First-principles data

* chalcopyrite cadmium tin diarsenide in I-42d, under biaxial strain of +1.5% in the (001) plane: r2SCAN lattice constant a 6.237 Å, lattice constant c 11.82 Å, density 5.505 g/cm³, mean distance to the nearest neighbour 2.644 Å, shortest distance from Cd to its first shell of neighbours 2.676 Å, longest distance from Cd to its first shell of neighbours 2.676 Å [lab value: unstrained CdSnAs2 (chalcopyrite, I-42d): a = 6.089, c = 11.925 Å (298 K), density = 5.72 g/cm³]
* TiPdAu in I4mm: PBEsol lattice constant a 3.335 Å, lattice constant c 8.475 Å, density 12.37 g/cm³, mean distance to the nearest neighbour 2.707 Å
* Hf2VSe4Te2 in C2/m: r2SCAN+D3(BJ) lattice constant a 14.47 Å, lattice constant b 3.714 Å, lattice constant c 8.942 Å, density 7.084 g/cm³, mean distance to the nearest neighbour 2.649 Å, β of the conventional cell 107.3 °
* Cr3Rh13 in Amm2, P = 8 GPa: PBEsol (remark: doubtful) lattice constant a 7.405 Å, lattice constant b 7.419 Å, lattice constant c 7.464 Å, density 12.10 g/cm³, mean distance to the nearest neighbour 2.565 Å, shortest distance from Rh to its first shell of neighbours 2.530 Å